First-principles data

According to r2SCAN meta-GGA, Ga3AlN3As [Pm] (-1.2% biaxial strain in the (001) plane) has a min. optical phonon freq. at Γ (imag. as negative) of 65.55 cm⁻¹.